Computed values

Calculations on barium at the silicon position (Ba_{Si}) in 4H-SiC (polytype 4H, cubic (k) Si lattice site, charge state q = -2) with GGA-PBEsol (remark: from a small supercell, whose images affect the defect strongly) yield an on-site force constant of Ba along the softest direction of 16.6 eV/Å², a Ba self-force constant in the principal direction of intermediate stiffness of 16.6 eV/Å² and an on-site force constant of Ba along the stiffest direction of 18.7 eV/Å².
With r²SCAN, we obtain for barium at the aluminum position (Ba_{Al}) in alpha-Al₂O₃ (net charge -1, off-centre Ba in the optimised geometry) an on-site force constant of Ba along the softest direction of 15.6 eV/Å², a Ba self-force constant in the principal direction of intermediate stiffness of 33.4 eV/Å² and an on-site force constant of Ba along the stiffest direction of 33.4 eV/Å².